Simulation summary

Within GGA-PBEsol, Pb3Ge7 (I-4m2, no. 119) (on the lattice of Sn3Ge7) is found to have a theoretical band gap of 0.00 eV. Within rev-vdW-DF2, Sr2SeI2 (P-3m1, no. 164) is found to have an extinction coefficient at 193 nm of 1.502. Within r²SCAN, Al4Cu2AgIr (P3m1, no. 156) (+1.6% uniaxial strain along [0001], other dimensions held) is found to have a density of states within about 0.2 eV of the Fermi level of 0.222 states/eV per atom, an energy relative to the unstrained cell of 3.047 meV/atom and a uniaxial stress, positive in tension of 3.921 GPa. Within MACE-MPA-0 (machine-learned potential), Mg4La2NdPd4 (Immm) is found to have a lowest optical phonon at the zone centre (negative if imaginary) of 51.56 cm⁻¹. Within HSE06, In2PSb (P-4m2) is found to have a density of states within about 0.2 eV of the Fermi level of 0.340 states/eV per atom and a mean Fermi velocity of 11.15 10⁵ m/s. Within r²SCAN, Mn2GeSe4 (I-42m) (remark: doubtful: it relaxed to a cell whose proportions differ from the given one's by over 8%) is found to have a lowest optical phonon at the zone centre (negative if imaginary) of 59.85 cm⁻¹. Within GGA-PBEsol, AlBN2 (P-4m2, no. 115) (-3% biaxial strain in the (110) plane) is found to have a lattice constant a of 2.787 Å, a lattice constant c of 7.976 Å, a density of 3.533 g/cm³, a mean distance to the nearest neighbour of 1.692 Å, a shortest distance from N to its first shell of neighbours of 1.620 Å and a longest distance from N to its first shell of neighbours of 1.818 Å. BiNa2LaS4 (P-1, no. 2) (-3% uniaxial strain along [001]) was studied in GGA-PBEsol, where its theoretical smallest direct gap equals 2.618 eV.